Task: estimate the LAK on r2SCAN geometries result for an O atom (bonded to 1 Ga and 2 Zn; 2.82 Å from the defect) at an O vacancy (charge 0; the missing O was bonded to 1 In, 1 Ga and 1 Zn; nearest metals In at 1.4 Å, Ga at 1.6 Å, Zn at 2.3 Å, Zn at 2.8 Å and Zn at 3.0 Å) in amorphous InGaZnO4 (a-InGaZnO4) (remark: such values missed their lab check; a learned potential made the glass).
Answer: C_Q(¹⁷O) 2.82 MHz